First-principles data

the reaction SiH3Cl* → SiH2Cl* + H* on Ni/Si-terminated NiSi(111) precovered with 1.9 acac per nm², 1.54 nm² cell, acac: acetylacetonate by RPBE//rev-vdW-DF2 (remark: getting through the layer probably has a higher barrier; the clean surface's cell may differ in width; the clean surface's value is doubtful; it binds differently on the clean surface) => coverage-induced shift of the transition-state energy from its clean-surface value, both relative to the gas phase 0.05 eV